Calculated properties

Crystal; Space group; Case; Functional; Remark; Result
amorphous In-Ga-Zn oxide (In:Ga:Zn = 2:1:2); -; "O atom (neighbours In at 2.03 Å (which has 4 O), In at 2.12 Å (5 O), In at 2.25 Å (5 O), In at 2.30 Å (6 O); 1.85 Å from the defect) at an O vacancy (charge +2; the missing O was bonded to 2 In and 1 Zn; nearest metals In at 2.3 Å, In at 2.4 Å, Zn at 2.8 Å, In at 2.8 Å and In at 3.1 Å)"; HSE06 on r2SCAN geometries; "such values missed their lab check; a learned potential made the glass"; "¹⁷O NMR quadrupolar coupling parameter C_Q -1.72 MHz; EFG asymmetry parameter η 0.53"
a free-standing (010) film of 6 cation layers cut from antipolar orthorhombic (Pbca) ZrO2; -; indexed on a 10.1 × 5.3 × 5.1 Å cell, bare; r2SCAN+rVV10; not checked against measurements; "average cation Bader charge in cation layer 1 from the surface (averaged over both surfaces) 2.59 e; average cation Bader charge in cation layer 2 from the surface (averaged over both surfaces) 2.67 e; average cation Bader charge in cation layer 3 from the surface (averaged over both surfaces) 2.68 e"
orthorhombic Pca2_1 ZrO2 with La and Ce on 6.25% and 3.12% of the cation sites and compensating V_O on 1.56% of the O sites; -; stress-free, one quasi-random Zr29La2CeO63 cell; HSE06; not checked against measurements; calculated energy gap (counting any defect levels) 4.07 eV
amorphous SiO2 film surface with an areal OH density of 4.1/nm²; -; "reaction [C2H2N3]* + Ru(tmm)(CO)3 → [C2H2N3]Ru(tmm)(CO)2* + CO (Ru(tmm)(CO)3 = tricarbonyl(trimethylenemethane)ruthenium) at a full inhibitor layer of 1,2,4-triazole (bound by triazole + OH* → C2H2N3* + H2O; 3.4 per nm²), less one molecule per cell,, 1.45 nm² cell, gas at 10 Pa"; transition-state theory on optB88-vdW//r2SCAN+rVV10; "not checked against measurements; from a constrained structure, not a true saddle; one patch of a glass that a learned potential made; the slab has a lower form; with estimated vibrations"; "base-10 logarithm of the per-site net rate in s⁻¹ at 150 °C, assuming no competing reactions -14.5; base-10 logarithm of the per-site net rate in s⁻¹ at 250 °C, assuming no competing reactions -11.9; base-10 logarithm of the per-site net rate in s⁻¹ at 350 °C, assuming no competing reactions -10.1"
polar orthorhombic (Pca21) ZrO2 with Mn on 3.12% of the cation sites and compensating vacancies on 1.56% of the O sites; -; stress-free, one quasi-random Zr31MnO63 cell, lowest unconstrained path found for polarization reversal in 32 formula units; r2SCAN+rVV10; -; "volume per cation at the transition state 33.87 Å3; calculated energy gap (at the transition state) 2.49 eV"
ZrClBr + Cl channel of gas-phase ZrCl2Br dissociation; -; -; B2GP-PLYP-D3(BJ)//ωB97X-D3(BJ); not checked against measurements; ΔE_diss(0 K) 5.27 eV
single gas-phase pair of neutral I and Ir atoms; -; lowest electronic state found, relative to the separate atoms; scalar-relativistic PBE0; not checked against measurements; "interaction energy at a separation of 0.9 Å 513.6 eV; interaction energy at a separation of 1 Å 325.2 eV; interaction energy at a separation of 1.1 Å 208.4 eV"
cubic AlPt; P2_13; unsupported (110) film with a thickness of 1.72 nm, made, 30 atomic layers, both faces Al-terminated and cut 0.65 Å above the next Al/Pt layer; RPBE on rescaled r2SCAN geometries; this method missed its lab check on elements' work functions; WF 4.53 eV
O-adsorbed Ru(0001) (θ = 7.9 O/nm², initially adsorbate-free surface); -; 0.76 nm² cell; r2SCAN+rVV10; from a provisional projection; "mean ICOHP in the starting surface of the ruthenium–ruthenium back bonds that remain intact, surface Ru subsequently bonded to 1 added O -1.57 eV; average back-bond ICOHP to Ru after surface modification (unbroken bonds, surface Ru with 1 added O) -1.42 eV"
bond cleavage in gaseous PH2(SH)⁻ yielding PH(SH)⁻ and a neutral H atom; -; -; ωB97M-V//ωB97X-D3(BJ); not checked against measurements; energy of dissociation at 0 K 1.89 eV
gas-phase dissociation ZnHPh⁻ → ZnPh⁻ + H; -; -; ωB97M-V//ωB97X-D3(BJ); "not checked against measurements; the ion is at best metastable"; energy of dissociation at 0 K 2.00 eV
wurtzite ZnO with 50% Mg on the cation sublattice; -; (0001) film at +3% biaxial strain, one quasi-random Zn24Mg24O48 cell; r²SCAN; not checked against measurements; "a-axis lattice constant 3.352 Å; lattice constant c 4.932 Å"
elementary step CH3CH(CH3)NCCH2* + * → CH3C(CH3)NCCH2* + H* on NiSi2(111) with Si termination; -; -; r2SCAN+rVV10//rev-vdW-DF2; not checked against measurements; energy change of the surface reaction, each species adsorbed on its own 0.42 eV
atomistic model 3 of SiO2 on the (001) surface of silicon; -; "added F atom (bonded to 1 Si at 1.61 Å; 0.5 Å into the amorphous SiO2 from the interface) at a Si dangling bond (backed by three Si, a model of the Pb1 centre) with added F (charge 0; 0.2 Å into the Si from the interface) in a stack"; HSE06; one small model of the interface; ground-state intrinsic atomic orbital (IAO) charge on the fluorine atom -0.54 e
β-Ga2O3; C2/m; carbon atom occupying an oxygen lattice site paired with a vacant oxygen site, charge +1, spin 1/2, on the O site with 3 Ga at a mean 1.91 Å and the O site with 4 Ga at a mean 2.01 Å, about Cs symmetry, nucleus: O with 4 Ga at 1.87 to 2.18 Å, 2.83 Å from the atom with the most spin, mean of 2 alike; HSE06; "this charge is never the stable one; the sign means little, as η is near 1"; "¹⁷O quadrupolar coupling constant CQ 2.99 MHz; EFG asymmetry parameter η 0.95"
gas-phase dissociative electron attachment e⁻ + MoO2Cl(NEt2) → MoO2(NEt2) + Cl⁻; -; -; ωB97M-V//ωB97X-D3(BJ); not checked against measurements; reaction threshold energy from thermochemistry at 0 K 0.68 eV
rock-salt ScAs; -; r2SCAN structure; r2SCAN+SOC + Boltzmann transport with a constant mean free path; not checked against measurements; "Δρ⊥/ρ0 (orbital, averaged over three axes, Bλ = 100 T·nm) 1.2 %; Δρ⊥/ρ0 (orbital, averaged over three axes, Bλ = 1000 T·nm) 73 %; relative resistivity change from orbital motion in a longitudinal magnetic field, averaged over three axes at Bℓ = 100 T nm 0.060 %; relative resistivity change from orbital motion in a longitudinal magnetic field, averaged over three axes at Bℓ = 1000 T nm 1.2 %"
amorphous InGaZnO_x (In/Ga/Zn molar ratio 4/2/3); -; "In atom (bonded to 5 O; 3.96 Å from the defect) at an O vacancy (charge 0; the missing O was bonded to 1 In, 1 Ga and 1 Zn; nearest metals Ga at 1.6 Å, Zn at 1.7 Å, In at 2.3 Å, In at 3.0 Å and Zn at 3.1 Å)"; r²SCAN; "such values missed their lab check, which had only other elements; a learned potential made the glass"; "C_Q (e²qQ/h) of ¹¹⁵In -228 MHz; EFG asymmetry parameter η 0.34"
the reaction RuF2* + H* → RuF* + HF* on Al-terminated RuAl(100); -; -; optB88-vdW//rev-vdW-DF2; "the same calculation in rev-vdW-DF2 missed its lab check; only an estimate, as no saddle converged"; Ea relative to separately adsorbed reactants 1.73 eV
S in place of one Sc atom 2.6 Å below the Al/Sc-terminated Al3Sc(111) surface; -; S relaxes off the site; BEEF-vdW on rescaled rev-vdW-DF2 geometries; the same calculation in rev-vdW-DF2 missed its lab check on pure metals; "substitution energy of S for Sc (S referenced to gas-phase H2S minus H2, Sc to solid Sc) 1.80 eV; segregation energy E_seg with respect to the same type of site at a depth of 4.9 Å (negative if this site is favoured) -0.84 eV"
gas-phase addition reaction of MoOF4 with H2O giving Mo(OH)2F4; -; -; r2SCAN-D4//ωB97X-D3(BJ); not checked against measurements; singlet TS enthalpy relative to isolated reactants (T = 298 K) 78.6 kJ/mol
the reaction CH3C(O)O* + O* → CH2C(O)O* + OH* on Ir(111); -; -; rev-vdW-DF2; not checked against measurements; energy change of the surface reaction, each species adsorbed on its own 0.66 eV
zinc-blende GaAs; F-43m; Si on Ga's site next to a vacancy of Ga, charge -2, atom: Si with 4 As at 2.36 to 2.42 Å, part of the defect; r2SCAN ΔSCF; "such values missed their lab check; one k-point can split like atoms by about 0.3 eV; the frozen core may make Si's shifts 10 to 20% too large"; "Si 2p XPS chemical shift vs. Si on the Ga site (q = +1) -0.86 eV; initial-state contribution to the Si 2p core-level shift relative to substitutional Si on the Ga site in charge state +1 -0.87 eV; final-state component of the Si 2p CLS (vs. Si_Ga with q = +1) 0.01 eV"
second intermediate in the aqueous cleavage of the Si-O bond of Si(NH2)2(OH)-OSiH3 (a cluster model of silicon oxynitride) by water; -; "3 further explicit waters, in pure water, associative path; at this point: adduct"; ωB97M-V/SMD//B3LYP-D4; -; "Wiberg bond index (WBI) for the Si-O bond to the departing group 0.66; IAO partial charge of the central Si 1.85 e; charge of the departing O atom in the intrinsic atomic orbital basis -1.03 e"
BN; F-43m; interstitial H, charge -1, C3v symmetry, local vibrational mode: the highest of 2, mainly a stretch of B-H; RPBE at r2SCAN's lattice; rough, as the stretch pulls hard on its neighbours; harmonic frequency ω 2416 1/cm
wurtzite AlN with Mg on 25% of the cation sites and Ti on 25% of the cation sites; -; stress-free, one quasi-random Al24Mg12Ti12N48 cell; GGA-PBEsol; not checked against measurements; "a-axis lattice constant 3.237 Å; lattice constant c 5.004 Å"
amorphous InGaZnO_x (In/Ga/Zn molar ratio 2/2/1); -; O atom (bonded to 2 In, 1 Ga and 1 Zn at 1.93 to 2.22 Å), defect-free, quenched sample 4; HSE06 on r2SCAN geometries; "such values missed their lab check; a learned potential made the glass"; ¹⁷O NMR quadrupolar coupling parameter C_Q 3.30 MHz
anatase TiO2 with 2 In for Ti and 1 W for Ti in 8 formula units; -; lowest arrangement found, stress-free, space group P1; r2SCAN+rVV10; not checked against measurements; maximum displacement d_max of O from its ideal site 0.23 Å
amorphous InGaZnO_x (In/Ga/Zn molar ratio 4/1/1); -; O atom (neighbours Ga at 1.84 Å (which has 4 O), Zn at 1.87 Å (4 O), In at 2.15 Å (5 O)), defect-free, quenched sample 4, 1 eV broadening, energy scale calibrated to ZnO's measured peak; LAK with a full core hole on r2SCAN geometries; "such values missed their lab check; a learned potential made the glass"; "X-ray absorption onset E_onset at the O K edge (0.25 Mb criterion) 531.99 eV; absorption-weighted mean photon energy ⟨E⟩ at the O K edge from 528 to 548 eV 538.70 eV; E_peak (O K-edge XAS, peak 1 of 4) 533.3 eV; photon energy of O K-edge absorption peak 2 of 4 535.0 eV; energy position of peak 3 of 4 in the O K-edge absorption spectrum 539.1 eV; O K-edge XANES peak energy (peak 4 of 4) 547.2 eV"
ReO2F2 + F channel of gas-phase ReO2F3 dissociation; -; -; r2SCAN-D4//ωB97X-D3(BJ); not checked against measurements; ΔE_diss(0 K) 4.44 eV
reaction Ti(CH3)(Cp)* → Ti(CH3)* + (Cp)* on Si-terminated C49-TiSi2(021) (axes a < c < b); -; -; harmonic transition-state theory on rev-vdW-DF2; "this method missed its lab check on barriers; a much lower path may exist; DFT didn't follow the whole path"; "log10 of the rate constant of the forward reaction in s⁻¹ at 200 °C -3.0; log10 of the rate constant of the forward reaction in s⁻¹ at 300 °C -0.1; log10 of the rate constant of the forward reaction in s⁻¹ at 400 °C 2.0; log10 kb (s⁻¹ per site, unit coverages) at 300 °C 8.5"
Co2(CO)8 on clean Cu(111); -; coverage 1.14 per nm², intact; vdW-DF2; "the same calculation in r2SCAN+rVV10 missed its lab check; at best metastable, as a reacted form is lower in r2SCAN+rVV10"; energy of adsorption, negative when adsorption is favorable 0.37 eV